Q: What does DD-r2SCAN give for Be on Al's site next to Zr on Al's site in wurtzite AlN [P63mc] (in its lowest form at each charge) (remark: not checked against measurements)?
A: The (−1/0) thermodynamic transition level above the valence band edge is 5.55 eV, the pressure coefficient of the energy separation from the VBM up to the (0/-1) level is 13 meV/GPa and the d(E_C − E_T)/dp, 0/-1 level is 31 meV/GPa.

Q: What does DD-RSH-CAM give for Pt_Zr in ordered Hf0.5Zr0.5O2 [P-1, no. 2] (ordered alloy) (remark: spin-orbit coupling matters here, and is left out; less sure for a partly filled d or f shell)?
A: The (0/+1) thermodynamic transition level above the valence band edge is 1.63 eV, the (0/+1) thermodynamic transition level below the conduction band edge is 4.90 eV, the (−2/0) thermodynamic transition level above the valence band edge is 3.51 eV, the (−2/0) thermodynamic transition level below the conduction band edge is 3.02 eV, the (−4/−2) thermodynamic transition level above the valence band edge is 5.40 eV and the (−4/−2) thermodynamic transition level below the conduction band edge is 1.13 eV.

Task: estimate the HISS result for a La_Al-V_O pair in alpha-alumina (net magnetization 1 μB (q = +3), 0 μB (q = +2)) (remark: this method missed its lab check).
Answer: (+2/+3) thermodynamic transition level above the valence band edge 0.76 eV and (+2/+3) thermodynamic transition level below the conduction band edge 8.69 eV

Task: estimate the HSE06 result for a Mn_Ga-S_N pair in hexagonal gallium nitride (net magnetization 3 μB (q = +2), 4 μB (q = +1)) (remark: the pair isn't bound at some charges).
Answer: (+1/+2) thermodynamic transition level above the valence band edge 0.31 eV and (+1/+2) thermodynamic transition level below the conduction band edge 2.90 eV

Task: estimate the HISS result for Sc on Hf's site in HfO2 [Pca21] (net spin 1 μB at charge 0 and 0 μB at charge -1) (remark: the same atoms are lower as another defect; this method missed its lab check).
Answer: (−1/0) thermodynamic transition level above the valence band edge 1.26 eV and (−1/0) thermodynamic transition level below the conduction band edge 5.71 eV